Computed values

rev-vdW-DF2 predicts that adsorbed CH3CH2O on Ru(0001) bearing 1.3 preadsorbed 2,3-dimethylbutadiene (dmbd) molecules per nm² (1.59 nm² cell, dmbd: 2,3-dimethylbutadiene) (remark: this method missed its lab check on clean surfaces; the clean surface's cell may differ in width) has a ΔE_ads relative to the clean surface (positive = weaker adsorption) of 0.13 eV.

HSE06 gives the H_i-Be_C associate in diamond (carbon) (lowest-energy structure taken separately for each charge) a formation energy relative to the unstrained crystal at -1.5% hydrostatic volume strain, charge -1, Fermi energy at the valence band edge of 255 meV, a formation energy relative to the unstrained crystal at +1.5% hydrostatic volume strain, charge -1, Fermi energy at the valence band edge of -255 meV, an E_f(ε) − E_f(0) for charge state q = -1 with E_F at the VBM, biaxial strain ε = -2% in the (001) plane, most favorable orientation of 357 meV, an E_f(ε) − E_f(0) for charge state q = -1 with E_F at the VBM, biaxial strain ε = +2% in the (001) plane, most favorable orientation of -905 meV, a change in defect formation energy at -1% strain under uniaxial stress along [110] for charge state -1, most favorable orientation, Fermi level at the VBM of 40 meV and a change in defect formation energy at +1% strain under uniaxial stress along [110] for charge state -1, most favorable orientation, Fermi level at the VBM of -238 meV.

r²SCAN+rVV10 predicts that a top Al atom (originally bonded to 3 F and 3 O) carrying 3 NMe2 (the surface has 3 F fewer) on fluorinated α-Al2O3(0001), θ(F) = 10.2 nm⁻² (rebuilt surface geometry, in-plane cell area 1.37 nm²) (remark: a state may be metastable; the surface has many rebuilt forms, and lower ones may exist) has an outward movement of the Al atom of 0.26 Å.

rev-vdW-DF2 gives the cyclic fragment cyclo[CH2CH2CH2CH2CH2] adsorbed at the Mo/Si-terminated (110) facet of tetragonal MoSi2 a ΔZPE of adsorption of -0.02 eV, a net QTAIM charge on the adsorbate of -0.03 e, an adsorption-induced work function shift Δφ for a surface area of 1.25 nm² per adsorbate of -0.38 eV and a top harmonic vibrational frequency of the adsorbed species of 3008 1/cm.

HSE06 predicts that vanadium (V, which isn't a vacancy) on Si's site next to interstitial F in 4H-SiC [P63mc] (4H polytype, charge -1, spin 1/2, on the hexagonal site of Si, about Cs symmetry, nucleus: F with 2 Si at 1.87 to 1.88 Å and 1 V at 1.89 Å, part of the defect, 1.89 Å from the atom with the most spin) (remark: a mean over unlike nuclei or directions; in a test radical the isotropic part was over 25% off the all-electron value) has an isotropic ¹⁹F hyperfine coupling constant of -6.44 MHz and an anisotropic ¹⁹F hyperfine constant b (A∥ = a + 2b) of 8.12 MHz.

r2SCAN predicts that a Zn atom (bonded to 4 O; 3.87 Å from the defect) at an O vacancy holding one H (charge -1; as H on metal; the missing O was bonded to 2 In and 2 Zn; nearest metals In at 1.7 Å, In at 2.1 Å, Zn at 2.3 Å, Zn at 2.3 Å and In at 3.2 Å) in amorphous 4:2:3 indium-gallium-zinc oxide (remark: not checked against measurements; a learned potential made the glass; metals trap two of the electrons, and in HSE06 such forms are almost never as stable as charge +1; without the cell's charged background, about 0.2 eV higher per unit of positive charge; with the core hole its sign may differ) has a Zn 1s binding energy shift without final-state effects, relative to the Zn average in the defect-free film of -0.34 eV and an initial-state Zn 1s core-level shift (CLS) from the same atom's binding energy in the pristine structure of -0.14 eV.

binary-encounter-Bethe (BEB) theory on G0W0 levels//ωB97X-D3(BJ) gives gaseous P(iPr)Cl2 (name: dichloro(isopropyl)phosphine) (remark: not checked against measurements) a total EI cross section (10 eV) of 0.0714 Å², a total EI cross section (12 eV) of 0.519 Å², a total EI cross section (15 eV) of 2.64 Å², a total EI cross section (20 eV) of 7.20 Å², a total EI cross section (30 eV) of 13.5 Å² and a total EI cross section (50 eV) of 18.4 Å².

r²SCAN+rVV10 on rev-vdW-DF2 geometries predicts that an ordered monolayer of the thiol C18H38S (R-SH → RS* + ½ H2, R = octadecyl) on bare Re(0001) (3.81 molecules per nm², 1 per cell) (remark: this kind of calculation missed its lab check; such changes were mostly too negative) has a work function difference (coated minus uncoated) of -1.96 eV.

r2SCAN predicts that an In atom (bonded to 6 O; 2.10 Å from the defect) at an O vacancy (charge +2; the missing O was bonded to 3 In and 1 Ga; nearest metals In at 2.1 Å, Ga at 2.4 Å, In at 2.5 Å, In at 2.7 Å and Ga at 3.3 Å) in a-In-Ga-O (cation ratio In:Ga = 3:1) (remark: such values missed their lab check, which had only other elements; a learned potential made the glass) has a C_Q(¹¹⁵In) of 78 MHz and an asymmetry parameter of the nuclear quadrupole interaction of 0.82.

HISS predicts that the Zn_Ga-Al_Ga associate in gallium mononitride (total spin moment of 1 μB in the 0 charge state and 0 μB in the -1 charge state) (remark: from an extrapolated curve; such barriers missed their lab check, and real ones can be far lower) has a Marcus barrier for conduction-band electron capture by the 0 charge state of 1.98 eV, a hole capture barrier E_b (classical, CCD, initial charge state q = -1) of 0.00 eV and a non-radiative hole-capture barrier by Marcus theory, starting from charge state -1 of 0.01 eV.

r²SCAN with half a core hole gives an O atom (neighbours In at 2.07 Å (which has 5 O), In at 2.08 Å (5 O), In at 2.08 Å (6 O)) in a-In-Zn-O (cation ratio In:Zn = 5:1) (defect-free, melt-quenched sample 6, broadened by 1 eV, energy scale aligned to the experimental peak of ZnO) (remark: such values missed their lab check; a learned potential made the glass) an O K-edge XANES onset energy at σ = 0.25 Mb of 531.22 eV, a center of gravity of the O K-edge absorption from 528 to 548 eV of 538.72 eV, a location of the 1st of 4 maxima in the O K-edge absorption cross-section of 533.2 eV, an O K-edge NEXAFS peak energy (2nd peak out of 4) of 537.4 eV, an O K-edge XANES peak position (peak 3 of 4) of 539.7 eV and an O K-edge XAS peak position (4th of 4 peaks) of 546.8 eV.

r²SCAN+rVV10 predicts that O2 adsorbed on hydroxylated tetragonal SrTiO3(001), SrO-terminated, with 3.3 OH bridging two Sr and 3.3 lattice OH per nm² (coverage 0.83 × 10¹⁴ cm⁻², molecular state) (remark: the real surface's reconstruction is left out; the surface is metastable, as it has a lower form) has an energy cost of deforming the surface to its adsorbed geometry of 0.00 eV, a deformation energy of the adsorbate of 0.00 eV, an interaction term of the adsorption energy, with adsorbate and surface in their deformed geometries of -0.21 eV, a nonlocal correlation contribution to the adsorption energy (dispersion) of -0.11 eV, a ΔZPE of adsorption of 0.01 eV and a top harmonic vibrational wavenumber of the adsorbate of 1609 1/cm.